compound & symmetry & system & functional & result \\
\hline
zinc-blende magnesium selenide & F$\bar{4}$3m & type: rock salt & the RPA on a second structure type (on r2SCAN's orbitals) & RPA total energy of the NaCl-type polymorph relative to this structure -10 meV atom⁻¹; absolute RPA energy difference from the rock-salt structure 10 meV atom⁻¹ \\
LiBr & F-43m & type: rock salt & the RPA on a second structure type (on r2SCAN's orbitals) & RPA total energy of the NaCl-type polymorph relative to this structure -3 meV atom⁻¹; absolute RPA energy difference from the rock-salt structure 3 meV atom⁻¹ \\
germanium monosulfide & P6$_3$mc & type: rock salt & the RPA on a second structure type (on r2SCAN's orbitals) & RPA total energy of the NaCl-type polymorph relative to this structure 55 meV atom⁻¹ \\
zinc-blende manganese telluride & - & type: rock salt & the RPA on a second structure type (on r2SCAN's orbitals) & RPA total energy of the NaCl-type polymorph relative to this structure 5 meV atom⁻¹; absolute RPA energy difference from the rock-salt structure 5 meV atom⁻¹ \\
AgI & F-43m & type: rock salt & the RPA on a second structure type (on r2SCAN's orbitals) & RPA total energy of the NaCl-type polymorph relative to this structure 36 meV atom⁻¹; absolute RPA energy difference from the rock-salt structure 36 meV atom⁻¹ \\
zinc-blende indium arsenide & - & - & the RPA on a second structure type (on r2SCAN's orbitals) & RPA total energy of the NaCl-type polymorph relative to this structure 208 meV atom⁻¹ \\